Simulation summary

Task: estimate the scalar-relativistic MP2 result for an isolated pair of neutral Nb and Ag atoms (lowest electronic state found, spin-unrestricted) (remark: unlike r2SCAN's).
Answer: excess of α over β electrons at an interatomic distance of 0.45 Å 4 and excess of α over β electrons at an interatomic distance of 0.5 Å 4

Task: estimate the scalar-relativistic r2SCAN result for a neutral He atom interacting with a neutral Cu atom in vacuum (lowest-energy state found, separate α and β spatial orbitals).
Answer: excess of α over β electrons at an interatomic distance of 1.2 Å 1, excess of α over β electrons at an interatomic distance of 1.3 Å 1, excess of α over β electrons at an interatomic distance of 1.4 Å 1, excess of α over β electrons at an interatomic distance of 1.5 Å 1, excess of α over β electrons at an interatomic distance of 1.6 Å 1 and excess of α over β electrons at an interatomic distance of 1.8 Å 1

Task: estimate the scalar-relativistic ωB97M-V result for a neutral Mo atom interacting with a neutral Te atom in vacuum (lowest-energy state found, separate α and β spatial orbitals) (remark: unlike r2SCAN's).
Answer: excess of α over β electrons at an interatomic distance of 1.5 Å 2, excess of α over β electrons at an interatomic distance of 1.6 Å 2, excess of α over β electrons at an interatomic distance of 1.8 Å 2 and excess of α over β electrons at an interatomic distance of 2 Å 2

Q: What does scalar-relativistic ωB97M-V give for a neutral Ti atom interacting with a neutral Co atom in vacuum (lowest-energy state found, separate α and β spatial orbitals) (remark: unlike r2SCAN's)?
A: The excess of α over β electrons at an interatomic distance of 0.45 Å is 1.

Task: estimate the scalar-relativistic ωB97M-V result for a neutral B atom interacting with a neutral Cr atom in vacuum (lowest-energy state found, separate α and β spatial orbitals) (remark: unlike r2SCAN's).
Answer: excess of α over β electrons at an interatomic distance of 1.2 Å 1, excess of α over β electrons at an interatomic distance of 1.3 Å 1 and excess of α over β electrons at an interatomic distance of 1.6 Å 3

Task: estimate the scalar-relativistic Hartree-Fock result for a neutral Kr atom interacting with a neutral Re atom in vacuum (lowest-energy state found, separate α and β spatial orbitals) (remark: unlike r2SCAN's).
Answer: excess of α over β electrons at an interatomic distance of 1.1 Å 3, excess of α over β electrons at an interatomic distance of 1.3 Å 3 and excess of α over β electrons at an interatomic distance of 1.8 Å 5

Task: estimate the scalar-relativistic r2SCAN result for a neutral S atom interacting with a neutral Cs atom in vacuum (lowest-energy state found, separate α and β spatial orbitals) (remark: spin-contaminated, so the true ground state's may differ).
Answer: excess of α over β electrons at an interatomic distance of 0.25 Å 3 and excess of α over β electrons at an interatomic distance of 0.3 Å 1

Task: estimate the scalar-relativistic ωB97M-V result for a neutral As atom interacting with a neutral Ba atom in vacuum (lowest-energy state found, separate α and β spatial orbitals) (remark: unlike r2SCAN's).
Answer: excess of α over β electrons at an interatomic distance of 0.7 Å 1

Task: estimate the scalar-relativistic r2SCAN result for a neutral Mg atom interacting with a neutral La atom in vacuum (lowest-energy state found, separate α and β spatial orbitals).
Answer: excess of α over β electrons at an interatomic distance of 0.25 Å 3, excess of α over β electrons at an interatomic distance of 0.3 Å 3, excess of α over β electrons at an interatomic distance of 0.35 Å 3, excess of α over β electrons at an interatomic distance of 0.4 Å 3, excess of α over β electrons at an interatomic distance of 0.45 Å 1 and excess of α over β electrons at an interatomic distance of 0.5 Å 1

Q: What does scalar-relativistic r2SCAN give for an isolated pair of neutral Cd and Lu atoms (lowest electronic state found, spin-unrestricted) (remark: spin-contaminated, so the true ground state's may differ)?
A: The excess of α over β electrons at an interatomic distance of 2.2 Å is 1 and the excess of α over β electrons at an interatomic distance of 2.4 Å is 1.

Task: estimate the scalar-relativistic LDA result for a neutral Be atom interacting with a neutral Lu atom in vacuum (lowest-energy state found, separate α and β spatial orbitals) (remark: unlike r2SCAN's).
Answer: excess of α over β electrons at an interatomic distance of 0.3 Å 1 and excess of α over β electrons at an interatomic distance of 0.35 Å 1

Q: What does scalar-relativistic r2SCAN give for a neutral Ti atom interacting with a neutral In atom in vacuum (lowest-energy state found, separate α and β spatial orbitals) (remark: spin-contaminated, so the true ground state's may differ)?
A: The excess of α over β electrons at an interatomic distance of 0.25 Å is 1 and the excess of α over β electrons at an interatomic distance of 1.8 Å is 3.

Q: What does scalar-relativistic r2SCAN give for a neutral He atom interacting with a neutral Sn atom in vacuum (lowest-energy state found, separate α and β spatial orbitals)?
A: The excess of α over β electrons at an interatomic distance of 2.4 Å is 2 and the excess of α over β electrons at an interatomic distance of 2.6 Å is 2.

Task: estimate the scalar-relativistic r2SCAN result for a neutral P atom interacting with a neutral Rb atom in vacuum (lowest-energy state found, separate α and β spatial orbitals).
Answer: excess of α over β electrons at an interatomic distance of 0.5 Å 4, excess of α over β electrons at an interatomic distance of 0.6 Å 4, excess of α over β electrons at an interatomic distance of 0.7 Å 4, excess of α over β electrons at an interatomic distance of 0.8 Å 4, excess of α over β electrons at an interatomic distance of 0.9 Å 0.00 and excess of α over β electrons at an interatomic distance of 1 Å 0.00

Q: What does scalar-relativistic r2SCAN give for an isolated pair of neutral Zn and In atoms (lowest electronic state found, spin-unrestricted)?
A: The excess of α over β electrons at an interatomic distance of 0.3 Å is 1, the excess of α over β electrons at an interatomic distance of 0.35 Å is 1, the excess of α over β electrons at an interatomic distance of 0.4 Å is 1, the excess of α over β electrons at an interatomic distance of 0.45 Å is 1, the excess of α over β electrons at an interatomic distance of 0.5 Å is 1 and the excess of α over β electrons at an interatomic distance of 0.6 Å is 1.

Q: What does scalar-relativistic Hartree-Fock give for a neutral C atom interacting with a neutral Al atom in vacuum (lowest-energy state found, separate α and β spatial orbitals) (remark: unlike r2SCAN's)?
A: The excess of α over β electrons at an interatomic distance of 1.5 Å is 3.

Q: What does scalar-relativistic Hartree-Fock give for a neutral Ag atom interacting with a neutral W atom in vacuum (lowest-energy state found, separate α and β spatial orbitals) (remark: unlike r2SCAN's)?
A: The excess of α over β electrons at an interatomic distance of 0.4 Å is 3, the excess of α over β electrons at an interatomic distance of 0.7 Å is 5, the excess of α over β electrons at an interatomic distance of 0.8 Å is 5, the excess of α over β electrons at an interatomic distance of 0.9 Å is 5, the excess of α over β electrons at an interatomic distance of 1 Å is 5 and the excess of α over β electrons at an interatomic distance of 1.1 Å is 5.

Task: estimate the scalar-relativistic r2SCAN result for a neutral Mg atom interacting with a neutral W atom in vacuum (lowest-energy state found, separate α and β spatial orbitals) (remark: spin-contaminated, so the true ground state's may differ).
Answer: excess of α over β electrons at an interatomic distance of 0.6 Å 2, excess of α over β electrons at an interatomic distance of 1.4 Å 2, excess of α over β electrons at an interatomic distance of 1.5 Å 2 and excess of α over β electrons at an interatomic distance of 1.6 Å 2

Task: estimate the scalar-relativistic r2SCAN result for a neutral Na atom interacting with a neutral Br atom in vacuum (lowest-energy state found, separate α and β spatial orbitals).
Answer: excess of α over β electrons at an interatomic distance of 0.2 Å 4, excess of α over β electrons at an interatomic distance of 0.25 Å 2, excess of α over β electrons at an interatomic distance of 0.3 Å 2, excess of α over β electrons at an interatomic distance of 0.35 Å 0.00, excess of α over β electrons at an interatomic distance of 0.4 Å 0.00 and excess of α over β electrons at an interatomic distance of 0.45 Å 0.00

Q: What does scalar-relativistic r2SCAN give for an isolated pair of neutral N and Br atoms (lowest electronic state found, spin-unrestricted)?
A: The excess of α over β electrons at an interatomic distance of 1 Å is 2, the excess of α over β electrons at an interatomic distance of 1.1 Å is 2, the excess of α over β electrons at an interatomic distance of 1.2 Å is 2, the excess of α over β electrons at an interatomic distance of 1.3 Å is 2, the excess of α over β electrons at an interatomic distance of 1.4 Å is 2 and the excess of α over β electrons at an interatomic distance of 1.5 Å is 2.

Q: What does scalar-relativistic MP2 give for a neutral S atom interacting with a neutral K atom in vacuum (lowest-energy state found, separate α and β spatial orbitals) (remark: unlike r2SCAN's)?
A: The excess of α over β electrons at an interatomic distance of 0.8 Å is 1.

Task: estimate the scalar-relativistic Hartree-Fock result for an isolated pair of neutral Ne and Cd atoms (lowest electronic state found, spin-unrestricted) (remark: unlike r2SCAN's).
Answer: excess of α over β electrons at an interatomic distance of 1.1 Å 2

Q: What does scalar-relativistic r2SCAN give for a neutral Co atom interacting with a neutral I atom in vacuum (lowest-energy state found, separate α and β spatial orbitals) (remark: spin-contaminated, so the true ground state's may differ)?
A: The excess of α over β electrons at an interatomic distance of 0.35 Å is 0.00.

Q: What does scalar-relativistic ωB97M-V give for an isolated pair of neutral Kr and Rb atoms (lowest electronic state found, spin-unrestricted) (remark: unlike r2SCAN's)?
A: The excess of α over β electrons at an interatomic distance of 1.2 Å is 1 and the excess of α over β electrons at an interatomic distance of 1.3 Å is 1.

Task: estimate the scalar-relativistic r2SCAN result for a neutral Se atom interacting with a neutral Ba atom in vacuum (lowest-energy state found, separate α and β spatial orbitals).
Answer: excess of α over β electrons at an interatomic distance of 0.7 Å 2, excess of α over β electrons at an interatomic distance of 0.8 Å 2, excess of α over β electrons at an interatomic distance of 0.9 Å 2, excess of α over β electrons at an interatomic distance of 1 Å 2, excess of α over β electrons at an interatomic distance of 1.1 Å 2 and excess of α over β electrons at an interatomic distance of 1.2 Å 2

Q: What does scalar-relativistic Hartree-Fock give for a neutral V atom interacting with a neutral Sb atom in vacuum (lowest-energy state found, separate α and β spatial orbitals) (remark: unlike r2SCAN's)?
A: The excess of α over β electrons at an interatomic distance of 1.1 Å is 4.

Q: What does scalar-relativistic ωB97M-V give for the N + N system (two neutral atoms in free space) (lowest-energy state found, separate α and β spatial orbitals) (remark: unlike r2SCAN's)?
A: The excess of α over β electrons at an interatomic distance of 0.05 Å is 0.00, the excess of α over β electrons at an interatomic distance of 0.25 Å is 0.00 and the excess of α over β electrons at an interatomic distance of 0.3 Å is 0.00.

Q: What does scalar-relativistic MP2 give for a neutral Ni atom interacting with a neutral Zn atom in vacuum (lowest-energy state found, separate α and β spatial orbitals) (remark: unlike r2SCAN's)?
A: The excess of α over β electrons at an interatomic distance of 0.8 Å is 4, the excess of α over β electrons at an interatomic distance of 1.2 Å is 2, the excess of α over β electrons at an interatomic distance of 1.8 Å is 0.00, the excess of α over β electrons at an interatomic distance of 2 Å is 0.00 and the excess of α over β electrons at an interatomic distance of 2.2 Å is 0.00.

Task: estimate the scalar-relativistic r2SCAN result for an isolated pair of neutral Ne and Rb atoms (lowest electronic state found, spin-unrestricted).
Answer: excess of α over β electrons at an interatomic distance of 0.2 Å 3, excess of α over β electrons at an interatomic distance of 0.25 Å 3, excess of α over β electrons at an interatomic distance of 0.3 Å 3, excess of α over β electrons at an interatomic distance of 0.35 Å 1, excess of α over β electrons at an interatomic distance of 0.4 Å 1 and excess of α over β electrons at an interatomic distance of 0.45 Å 1

Task: estimate the scalar-relativistic MP2 result for a neutral P atom interacting with a neutral Ga atom in vacuum (lowest-energy state found, separate α and β spatial orbitals) (remark: unlike r2SCAN's).
Answer: excess of α over β electrons at an interatomic distance of 1.8 Å 0.00

Q: What does scalar-relativistic r2SCAN give for a neutral Ni atom interacting with a neutral Y atom in vacuum (lowest-energy state found, separate α and β spatial orbitals) (remark: spin-contaminated, so the true ground state's may differ)?
A: The excess of α over β electrons at an interatomic distance of 1.4 Å is 1.

Task: estimate the scalar-relativistic r2SCAN result for a neutral Ni atom interacting with a neutral Os atom in vacuum (lowest-energy state found, separate α and β spatial orbitals).
Answer: excess of α over β electrons at an interatomic distance of 1.5 Å 4, excess of α over β electrons at an interatomic distance of 1.6 Å 4, excess of α over β electrons at an interatomic distance of 1.8 Å 4 and excess of α over β electrons at an interatomic distance of 2 Å 4